Computed values

| compound | space group | method | remark | result | experiment |
|---|---|---|---|---|---|
| face-centered cubic Pb(100) on a cubic KZnF3(100) substrate, lattice match 2 | - | r2SCAN+rVV10 | this method failed a lab check: work of separation | interface separation energy 0.485 J/m² | - |
| α-Ti3AlC2(0001) on a full-Heusler Co2MnAl(111) substrate | - | r2SCAN+rVV10 | - | interface separation energy 4.64 J/m²; minimum atom–atom distance between film and substrate 2.31 Å; contact potential 0.128 eV | - |
| 2D heterostructure SrFI/PtSSe | - | r2SCAN+rVV10 | - | interlayer binding energy per unit area 10.8 meV Å⁻²; separation between the two sheets 3.72 Å; interface dipole Δ -0.109 eV | - |
| body-centered cubic K(100) on an A15 Nb3Au(100) substrate | - | r2SCAN+rVV10 | - | interface separation energy 1.28 J/m²; minimum atom–atom distance between film and substrate 3.41 Å; contact potential -2.31 eV | - |
| orthorhombic Sc2Se3(001) on an orthorhombic LaGaO3(001) substrate | - | r2SCAN+rVV10 | - | interface separation energy 1.34 J/m²; minimum atom–atom distance between film and substrate 1.92 Å; interface dipole Δ -0.110 eV | - |
| hexagonal Cr2AlC(0001) on a trigonal Mg3Nb6O11(11-20) substrate | - | r2SCAN+rVV10 | this method failed a lab check: work of separation | interface separation energy 2.01 J/m² | - |
| YNi4P3 | P4/mmm | r2SCAN | - | theoretical density 6.61 g/cc; ΔE vs. competing phases 23 meV/atom; E_coh per atom 4.97 eV atom⁻¹; total DOS at the Fermi energy 0.56 per eV per atom | - |
| GeLa8Pb5 | I-4 | r2SCAN | - | ΔEf -0.86 eV atom⁻¹ | - |
| cubic LiBr(100) on a cubic BaS(100) substrate | - | r2SCAN+rVV10 | - | interface separation energy 0.458 J/m²; minimum atom–atom distance between film and substrate 2.44 Å; interface dipole Δ 1.47 eV | - |
| P-3m1 Ge2Sb2Te5(0001) on R-3m BaGeF6(11-20) | - | r2SCAN+rVV10 with HSE06 band edges | - | valence band offset (Ge2Sb2Te5 relative to BaGeF6) 6.08 eV; conduction band offset (Ge2Sb2Te5 relative to BaGeF6) -2.14 eV | - |
| Si1−xSnx (x = 0.03125)/Si1−xGex (x = 0.5) heterostructure, (001) orientation, at the in-plane lattice constant of Ge | - | HSE06 + SOC | - | conduction band offset (Si0.5Ge0.5 relative to Si0.96875Sn0.03125) 0.359 eV; valence band offset (Si0.96875Sn0.03125 relative to Si0.5Ge0.5) -0.192 eV; calculated band gap Eg of Si0.96875Sn0.03125 0.500 eV; calculated band gap Eg of Si0.5Ge0.5 0.668 eV | - |
| I4/mmm Ba2HfS4(001) on Pnna GeAsSe(001) | - | r2SCAN+rVV10 with HSE06 band edges | - | valence band offset (Ba2HfS4 relative to GeAsSe) 0.618 eV; conduction band offset (Ba2HfS4 relative to GeAsSe) -0.0366 eV | - |
| GaP(001)–Er interface | - | r2SCAN with HSE06 band edges | this method failed a lab check: a barrier's change between two contacts on one III–V crystal; this method failed a lab check: a barrier's change between two nitrides or other such compounds on Si or Ge; 4f levels left out | electron Schottky barrier 0.743 eV; hole Schottky barrier 1.49 eV | - |
| molybdenum mononitride | P63/mmc | r2SCAN | - | ΔEf -0.50 eV atom⁻¹ | MoN (phase not stated): formation enthalpy = -70 kJ/mol |
| Pm-3m BaZrO3(110) on P3m1 CuScS2(11-20) | - | r2SCAN+rVV10 with HSE06 band edges | - | valence band offset (BaZrO3 relative to CuScS2) -3.01 eV; conduction band offset (BaZrO3 relative to CuScS2) -0.184 eV | - |
| tetragonal CrO2(110) on a cubic Si(100) substrate | - | r2SCAN+rVV10 | this method failed a lab check: work of separation | interface separation energy 3.30 J/m² | - |
| orthorhombic Sr3P4(110) on an orthorhombic CsPbBr3(010) substrate | - | r2SCAN+rVV10 | - | interface separation energy 1.03 J/m²; minimum atom–atom distance between film and substrate 2.86 Å; interface dipole Δ -1.48 eV | - |
| Pnma Sr2Sn(100) on Pca21 ZrO2(100) | - | r2SCAN+rVV10 | - | interface separation energy 0.887 J/m²; minimum atom–atom distance between film and substrate 2.42 Å; interface dipole Δ -1.28 eV | - |
| P-3m1 Ni2In3(01-11) on P4mm BaTiO3(100) | - | r2SCAN+rVV10 | - | minimum atom–atom distance between film and substrate 1.98 Å; interface dipole Δ -0.0236 eV | - |
| hexagonal PtSb(10-10) on top of tetragonal Ga2Te5(101) | - | r2SCAN+rVV10 with HSE06 band edges | this method failed a lab check: a barrier's change between two metals on one substrate | electron Schottky barrier 0.779 eV; hole Schottky barrier 0.716 eV | - |
| B1 MgO(100) on a B1 CdO(100) substrate | - | r2SCAN+rVV10 | - | interface separation energy 0.731 J/m²; minimum atom–atom distance between film and substrate 2.30 Å; interface dipole Δ -0.0320 eV | - |
| hexagonal TaS2(0001) on a rhombohedral NaInSe2(10-14) substrate | - | r2SCAN+rVV10 | this method failed a lab check: work of separation | interface separation energy 0.336 J/m² | - |
| In0.5Al0.4375Ga0.0625As0.875P0.125/InP heterostructure, (001) orientation, at the in-plane lattice constant of InP | - | HSE06 + SOC | - | conduction band offset (InP relative to In0.5Al0.4375Ga0.0625As0.875P0.125) -0.182 eV; valence band offset (In0.5Al0.4375Ga0.0625As0.875P0.125 relative to InP) 0.181 eV; calculated band gap Eg of In0.5Al0.4375Ga0.0625As0.875P0.125 1.39 eV; calculated band gap Eg of InP 1.38 eV | - |
| cubic ZnGa2O4(111)/tetragonal CsAgO(100) | - | r2SCAN+rVV10 with HSE06 band edges | - | valence band offset (ZnGa2O4 relative to CsAgO) -0.658 eV; conduction band offset (ZnGa2O4 relative to CsAgO) 1.03 eV | - |